At the Stillinger-Weber (force field) level, Cd1 Hg3 S4 (R3m) shows a volume of 25 Å³ per atom.
According to SevenNet-0 (machine-learned potential), Cd1 Hg3 Se8 Zn4 (P3m1) has a volume of 27 Å³ per atom.